DFT results

* reaction Si₃H₈* → SiH₃SiH₂SiH₂* + H* on Si-terminated tetragonal WSi₂(112) precovered with 9.6 CO per nm², A = 1.24 nm²: r2SCAN+rVV10//rev-vdW-DF2 (remark: the same calculation in rev-vdW-DF2 missed its lab check on clean surfaces' barriers; the layer has a lower arrangement that the search missed; the surface itself rearranges; counts from the reactant's rearranged layer; the top may be too high, as its layer is in a higher form than the reactant's; the search may have missed a lower arrangement of the layer; may include a further rebuilding of the surface; the layer is metastable; only an estimate, as no saddle converged; the top lies below the separated reactants or products) energy of the activated complex relative to the reactant in the gas phase 0.81 eV
* amorphous InGaZnO_x (In/Ga/Zn molar ratio 3/2/1), O atom (bonded to 2 Ga and 1 Zn at 1.86 to 1.93 Å), defect-free, melt-quenched sample 7: HSE06 on r2SCAN geometries (remark: such values missed their lab check; a learned potential made the glass) nuclear quadrupole coupling constant C_Q of ¹⁷O 5.18 MHz
* As₂Se₃ in the amorphous state, reaction Se-Se + HCl → Se-Cl + H-Se of one molecule with one Se-Se bond, mean of representative bonds, n = 2: r2SCAN on r2SCAN+rVV10 geometries (remark: barely checked against measurements; a learned potential made the glass; probably about 0.2 eV too low, to judge by coupled cluster on molecules; many such bonds gave no path; at some sites a higher saddle may lie on the way) transition-state energy relative to the gas-phase molecule and pristine glass 1.51 eV, barrier height from the molecule's lowest-energy configuration adjacent to the bond 1.46 eV
* rearranged amorphous Si₃N₄ with F and NH, one impact of a neutral 50 eV Ar atom, incident at 75° from the normal, on a line that passes 1.95 Å from F 0.4 Å below the top and 1.99 Å from H 0.7 Å above the top, slab at 0 K, depths below the host's highest atom, negative above it: r2SCAN molecular dynamics (remark: one trajectory, not a mean; a learned potential made the glass) E_kin of the projectile at 0.8 fs 50.01 eV, E_kin of the projectile at 5 fs 49.96 eV, E_kin of the projectile at 9.2 fs 49.91 eV, E_kin of the projectile at 13.4 fs 49.90 eV, E_kin of the projectile at 17.6 fs 49.93 eV, E_kin of the projectile at 21.8 fs 49.95 eV
* reaction Ir(EtCp)(cod)* → Ir(cod)* + (EtCp)* on Ir(111) precovered with 3.7 CO per nm², 1.61 nm² cell, cod: 1,5-cyclooctadiene: rev-vdW-DF2 (remark: the barrier may be too high, as the path starts above the reactants' lowest state; DFT didn't follow the whole path) Ir-C bond length in the transition state (breaking bond) 2.20 Å, magnitude of the TS imaginary frequency with the slab atoms held fixed 71 cm^-1, total net Bader charge of the adsorbed species in the TS geometry 0.46 e, zero-point energy contribution to the forward activation barrier -0.08 eV
* Ta₄N₅ in No. 87, Sb substitutional on N, lowest-energy inequivalent site: RPBE on r2SCAN geometries (remark: not checked against measurements) dissolution energy of Sb with bulk Sb and N₂ as reference states 7.09 eV
* solid Zn2(C17H32N3)2(Et)2 (C17H32N3 has SMILES CCN(CC)C(=NC1CCCCC1)[N-]C1CCCCC1), molecular crystal, space group P-1: rev-vdW-DF2 (remark: this method missed its lab check on differences between like compounds; melting and decomposition are ignored; this method overstates metal-organics' vapor pressures, on average over tenfold; a very soft mode may overstate the entropy and pressure; this functional's sublimation energies depend on the pseudopotentials) log10 VP (Pa, 25 °C) -7.4, log10 VP (Pa, 125 °C) -0.3, log10 VP (Pa, 175 °C) 2.1, log10 VP (Pa, 225 °C) 3.9, sublimation temperature at 1 Torr vapor pressure 449 K
* isolated Ag adatom on Au(111) under 1.5% biaxial compressive strain: r2SCAN+rVV10 (remark: not checked against measurements) lowest hopping diffusion barrier 0.072 eV
* amorphous InGaZnO_x (In/Ga/Zn molar ratio 2/1/3), Zn atom (bonded to 4 O; 3.64 Å from the defect) at an O vacancy (charge 0; the missing O was bonded to 2 In and 1 Zn; nearest metals In at 1.7 Å, In at 2.2 Å, Zn at 2.4 Å, In at 3.0 Å and In at 3.1 Å): HSE06 on r2SCAN geometries (remark: such values missed their lab check; a learned potential made the glass) QCC C_Q for Zn-67 13.2 MHz
* amorphous In-Ga oxide (In:Ga = 2:1), O atom (bonded to 3 In and 1 Ga at 1.89 to 2.36 Å), defect-free, quenched sample 8: r²SCAN (remark: such values missed their lab check; a learned potential made the glass) nuclear quadrupole coupling constant C_Q of ¹⁷O -2.46 MHz, η (EFG) 0.53
* C (carbon) in No. 227, S at a substitutional site neighboring H at an interstitial site, charge 0, spin 1/2, about Cs symmetry, nucleus: C with 3 C at 1.47 to 1.55 Å and 1 S at 1.71 Å, 1.71 Å from the atom with the most spin, mean of 2 alike: PBEsol on HSE06 geometries ¹³C Fermi contact term a 52.5 MHz, dipolar ¹³C hyperfine coupling constant T (A∥ = a_iso + 2T) 6.09 MHz, N↑ − N↓ in the atom's Voronoi cell 0.069 electrons
* hydroxylated α-Al2O3(1-102), with 4.1 terminal OH and 4.1 bridging OH per nm², after adsorbing 1.6 HF per nm², reaction HF(g) → HF(surface, split or whole), cell area 1.22 nm²: rev-vdW-DF2//r2SCAN+rVV10 (remark: not checked against measurements; the starting surface has a lower form) ΔE_r averaged over coverage from 0 to this value -2.33 eV, mean ΔE_rxn from 0.8 nm⁻² up to this coverage -2.32 eV
* tetragonal strontium titanium trioxide, Mg substitutional on Ti, net spin moment: 0 μB for charge 0, 1 μB for charge -1, metastable defect configuration for charge -1: DD-r2SCAN (remark: one charge is never the lowest (negative U); depends on the cell's size; may include a distortion of the host itself) acceptor ionization energy (-/0) 0.95 eV, (-/0) defect level below the bottom of the conduction band 2.80 eV
* amorphous InGaZnO_x (In/Ga/Zn molar ratio 3/1/1), In atom (bonded to 4 O; to 5 O without the defect; 2.37 Å from the defect) at an O vacancy (charge +2; the missing O was bonded to 2 In and 2 Zn; nearest metals Zn at 2.1 Å, In at 2.2 Å, In at 2.4 Å, Zn at 3.1 Å and In at 3.8 Å): r²SCAN (remark: such values missed their lab check, which had only other elements; a learned potential made the glass) C_Q (e²qQ/h) of ¹¹⁵In -314 MHz, η (EFG) 0.55
* adsorbed SiH₂I on tetragonal MoSi₂(112) (Si termination, 6.5 Br/nm² preadsorbed), A = 1.24 nm²: rev-vdW-DF2 (remark: this method missed its lab check on clean surfaces; the surface itself rearranges; the layer has a lower arrangement that the search missed) formation energy referenced to gas-phase SiH₄, HI and H₂ -0.69 eV, ΔΔE_ads vs. clean surface (positive = weaker binding) 1.03 eV
* elementary step SiH₂Cl₂* → SiHCl₂* + H* on the Si-precovered (15.8 per nm²) Si-terminated PtSi(011) surface, axes b < a < c, A = 1.58 nm²: optB88-vdW//rev-vdW-DF2 (remark: the same calculation in rev-vdW-DF2 missed its lab check on clean surfaces' barriers; the search may have missed a lower arrangement of the layer) E_TS − E_IS, with the adsorbed reactant as initial state 0.68 eV, energy of the activated complex relative to the reactant in the gas phase 0.17 eV